Sc2Co [I4/mcm] by r2SCAN → transport spin polarization (negative if minority spins dominate) 0.00 %, min. plasma freq. over all directions 1.55 eV, intraband plasma frequency maximised over crystal directions 2.65 eV, electron mean free path–resistivity product λρ_0 19.6 10⁻¹⁶ Ω m², best-axis resistivity scaling figure of merit ρ0 × λ 15.3 10⁻¹⁶ Ω m², resistivity–mean free path product along the least favorable axis 45.8 10⁻¹⁶ Ω m²
Ba4Hf5O15Sr [R-3m] by HSE06 → calculated energy gap including spin-orbit interaction 5.13 eV
CsCl-type MgY by r2SCAN → crystallographic density Dx 3.39 g/cc, energy above the convex hull of competing phases -25 meV/atom, cohesive energy per atom 3.04 eV/atom, density of states at the Fermi level 1.18 per eV per atom
InSc [P4/mmm] by r2SCAN → crystallographic density Dx 5.96 g/cc, energy above the convex hull of competing phases -62 meV/atom, cohesive energy per atom 3.77 eV/atom, density of states at the Fermi level 0.54 per eV per atom
HfN2Zr [R-3m] by G0W0 from r2SCAN → hot-electron lifetime at 2 eV (G0W0) 7.5 fs, single-shot GW inelastic MFP of excited electrons at 2 eV 6.6 nm, single-shot GW inelastic MFP of excited electrons at 5 eV 1.0 nm, G0W0 hole lifetime at 2 eV 5.8 fs, hot-hole inelastic mean free path λh at 2 eV from one-shot GW 5.6 nm
Sc4Sb3Se [Cmmm] by the Boltzmann equation for a metal (on r2SCAN's electron-phonon coupling, with PBEsol's spin-orbit correction) → electronic mean free path ℓ at T = 300 K from r²SCAN, with any spin–orbit coupling correction included 11.5 nm, phonon contribution to the electrical resistivity at 300 K at the r2SCAN level, with any spin-orbit coupling (SOC) correction included 22.51 μΩ-cm, electrical resistivity of a square nanowire 8 nm wide at 300 K (r2SCAN, with any SOC correction) 38.4 μΩ-cm, τ_Drude (300 K, r2SCAN, SOC-corrected where applicable) 18.2 fs, resistivity along the most resistive direction divided by that along the least resistive (r²SCAN, any spin-orbit correction included) 1.07, ρph(300 K) along the best-conducting direction (r2SCAN, SOC-corrected where applicable) 21.59 μΩ-cm
chalcopyrite copper indium sulfide by r2SCAN+rVV10 → crystallographic density Dx 4.80 g/cc, energy above the convex hull of competing phases -34 meV/atom, cohesive energy per atom 3.85 eV/atom; vs experiment: density = 4.8 g/cm³ (roquesite, calculated from X-ray cell)
Cu4HoNi [P-6m2] by r2SCAN → hyperbolic bandwidth 0.00 eV, C* value in CIELAB colour space 1, lightness L* 82.2, a* -1, CIELAB yellow-blue coordinate b* 0.0, minimum ħω_p over polarizations 4.08 eV
CuNiSc [Pnma], (112) face, non-spin-polarized by r2SCAN → E_vac − EF 3.96 eV
Ca6HfO8 [Fm-3m], temperature: 300 by Boltzmann equation in the hybrid HSE06 → mean phonon thermal conductivity at 300 K from Boltzmann transport with the HSE06 hybrid functional 6.86 W/m·K, lowest principal lattice thermal conductivity (LTC) at 300 K from an HSE06 phonon BTE calculation 6.86 W/m·K, ratio of maximum to minimum directional lattice thermal conductivity at 300 K from the Boltzmann transport equation with HSE06 1.00, mean frequency-normalised phonon linewidth at 300 K from HSE06 Boltzmann transport 1.88 %, κC/(κP + κC) at 300 K (phonon BTE, HSE06) 5.41 %
Ba3ZnO4 [Cmc21] by r2SCAN → magnetic moment per atom 0.00 μB per atom
As2BeK4 [R-3m] by HSE06 → κph at 300 K along the most thermally conductive direction, from the BTE at the HSE06 level 1.17 W/m·K
SrCu3Sn4O12 [Im-3] by r2SCAN+U → calculated Kane energy EP of the lowest direct interband transition 0.00 eV, calculated energy of the absorption threshold above the fundamental gap 0.82 eV, birefringence value (Δn) at λ = 589 nm 0.000, real refractive index (589 nm) 2.26
AlLu3O6 [R-3] by r2SCAN → electron effective mass for density of states calculations 0.41 m₀, hole density-of-states effective mass 7.11 m₀, closest approach in energy of the next band to the lowest conduction band in the vicinity of the CBM 0.50 eV, electron effective mass in the lightest direction 0.41 m₀, electron effective mass in the heaviest direction 0.42 m₀, abs(Ec↑ − Ec↓) 0.00 eV
BiInO2 [P63/mmc] by r2SCANh → formation energy -1.33 eV/atom
CdSiP2 (cadmium silicon phosphide) [I-42d] by full matrix elements in PBEsol, on HSE06's bands → hole mobility μh (full matrix elements) 300 cm2/V·s